Compound  System  Functional  Remark  Passivation reaction energy (negative if exothermic) exchanging atoms with H2 molecules (Fermi level at mid-gap of amorphous InGaZnO4) [eV]
C substituting for O together with added H near the amorphous SiO2/amorphous InGaZnO4 interface (structural model 2)  3.4 Å into the a-InGaZnO4 from interface 2  r2SCAN  one site in one model; includes a wider rearrangement of the stack; an unsure charge correction; its depth differs with its charge; the passivant doesn't stay bonded at the defect; not checked against measurements  -1.28